DFT results

BeSnP2 (I-42d), (102) surface by r²SCAN → surface energy per unit area 1.0 J m⁻²
Ti2CuZnGe2 (#31) by r²SCAN → net spin moment 0.0 μB per atom
Mn3Sc2Te3O18 (#155) by r2SCAN+rVV10 → formation energy per atom -1.9 eV per atom
(10-10) LiFeO2 surface (#186) by r²SCAN → surface energy per unit area 0.9 J m⁻²
Zr3GeO8 (#121) by GGA-PBEsol → G-modulus 66 GPa, Young's modulus of elasticity 180 GPa
Cs12Mg11OsCl36 (#162) by HSE → calculated energy gap 3.8 eV
Th3MnSi5 (#189) by r²SCAN → net spin moment 0.0 μB per atom
Hf3PdPtAuAl2Sb (#156) by r²SCAN → formation energy per atom -0.8 eV per atom
SnIrCl5 (#4) by r²SCAN → incompressibility 8 GPa
ZrCu4Zn (F-43m), (100) surface by r²SCAN → surface energy per unit area 1.9 J m⁻²
CdAl2SiP4 (#31) by HSE → calculated energy gap 2.4 eV
RbIn(CO3)(OH)2 (#63) by r2SCAN+rVV10 → V/N 13 A^3/atom
ordered ZnSn0.5Si0.5N2 (#31) by r²SCAN → r2SCAN high-frequency relative permittivity 5.60
SrLaCrO4 (#107), point defect Va_O^{×} by r2SCAN+U → total magnetic moment change ΔM upon vacancy formation 0.00 μ_B
RbAl6Si2F27 (#5) by r²SCAN → Wulff area fraction of the main facet family 53 %, Wulff-shape surface energy Σγ_hkl A_hkl/ΣA_hkl 0.58 J m⁻²
LiZn2AlS4 (Pmn21) by HSE → V/N 20 A^3/atom